DFT (PBEsol) predicts that a (1 0 0)-oriented silver aluminum sulfide surface [Pna2$_{1}$] (16.4 Å thick film) has a γ$_{surf}$ of 0.5 J m-2.